Formula & Symmetry & Functional & Remark & Energy of mixing from Ge2SSe and Ge2STe in the Pmc21 structure [meV/atom] \\
\hline
Ge$_4$S$_2$TeSe & Cm & DFT (LDA) & doubtful: it includes the strain energy of another functional's geometry & 9.066 \\
Ge$_8$S$_4$Te$_3$Se & Cm & DFT (LDA) & doubtful: it includes the strain energy of another functional's geometry & 5.575 \\